Calculated properties

| crystal | space group | case | theory | remark | surface energy [J/m2] | experiment |
|---|---|---|---|---|---|---|
| rock-salt LiH | - | (001) facet, 10.1 Å film | PBEsol+D3(BJ) | doubtful: it includes the strain energy of another functional's geometry | 0.77 | - |
| LaBC | I4mm, No. 107 | (100) facet, 9.9 Å film | r²SCAN+SOC | doubtful: it includes the strain energy of another functional's geometry | 0.94 | - |
| beta-Si3N4 | - | (0001) facet, 7.3 Å film | SevenNet-l3i5 (machine-learned potential) | - | 2.71 | Si3N4 (phase not stated): mean surface energy = 1.8 J/m² (clean powder) |
| Hf4CN | Cmmm | (100) surface, 11.4 Å film | DFT (PBE) | - | 2.36 | - |
| TaRe2 | I4/mmm, No. 139 | (110) facet, 11.1 Å film | PET-MAD-S 1.6 (machine-learned potential) | - | 2.84 | - |
| AlB2P2Sb | P3m1, No. 156 | (11-20) facet, 3.6 Å film | rSCAN | doubtful: it includes the strain energy of another functional's geometry | 0.64 | - |
| TiNbRu2 | P4/mmm, No. 123 | (110) facet, 4.3 Å film | DFT-LDA | doubtful: it includes the strain energy of another functional's geometry | 2.55 | - |
| beta-NaS | - | (11-20) facet, 8.9 Å film | PET-MAD-S 1.6 (machine-learned potential) | - | 0.48 | - |